Simulation summary

When F diffusion along the Σ11 (332)[1-10] symmetric tilt grain boundary in bcc Mo is calculated with r²SCAN (remark: this method missed its lab check), the F interstitial migration barrier along [1$\bar{1}$0] is 2.01 eV and the F interstitial migration barrier along [11$\bar{3}$] is 1.06 eV.
When F diffusion along the Σ11 (113)[1-10] symmetric tilt grain boundary in bcc W is calculated with RPBE (remark: the same calculation in r2SCAN missed its lab check), the F interstitial migration barrier along [1$\bar{1}$0] is 0.68 eV and the F interstitial migration barrier along [33$\bar{2}$] is 3.28 eV.